DFT results

formula & space group & system & functional & remark & mean atomic volume [Å3/atom] \\
\hline
Al$_{7}$CoCu$_{4}$ & Cmm2, No. 35 & under 8 GPa pressure & r2SCAN meta-GGA & - & 13.0 \\
Ag$_{2}$RbSe$_{2}$Tl & Pmma, No. 51 & - & DFT (PBEsol) & - & 26.9 \\
MnZr$_{2}$ & I4/mmm, No. 139 & - & MACE-MPA-0 (machine-learned potential) & - & 18.6 \\
Ag$_{8}$Cu$_{2}$Mn & C2/m, No. 12 & - & PET-OMat-S (machine-learned potential) & - & 16.5 \\
CFe$_{6}$Ge$_{2}$ & P-62m, No. 189 & - & DFT (PBEsol) & - & 10.7 \\
C$_{2}$Cr$_{2}$MoTa & Pm, No. 6 & - & SevenNet-l3i5 (machine-learned potential) & - & 11.7 \\
CCaCo & P4/nmm, No. 129 & - & PET-OMat-S (machine-learned potential) & - & 15.8 \\
Al$_{2}$CuIS$_{3}$ & Cm, No. 8 & under uniaxial strain of +4.5% in the [100] direction & DFT (PBEsol) & - & 22.3 \\
NbPt$_{2}$SSe$_{5}$ & P3m1, No. 156 & - & rev-vdW-DF2 & - & 21.2 \\
NiZn$_{7}$ & Fm-3m, No. 225 & - & DFT-LDA & - & 12.1 \\
Al$_{8}$GaSi & P1, No. 1 & - & HSE06 hybrid DFT & - & 16.1 \\
Li2MgNi3H9 & P-3m1 & - & vdW-DF-C09 & - & 6.9 \\
FeGaIrMn & F-43m, No. 216 & - & SevenNet-0 (machine-learned potential) & - & 13.3 \\
NaMgYI6 & P312 & - & SevenNet-l3i5+D3(BJ) (machine-learned potential) & - & 37.3 \\
Fe$_{3}$Si$_{2}$ & R-3m, No. 166 & (0001) biaxial strain, ε = -0.75% & r2SCAN meta-GGA & doubtful & 12.7 \\
Ga$_{2}$YZn$_{2}$ & I4/mmm, No. 139 & - & DFT (PBEsol) & - & 17.6 \\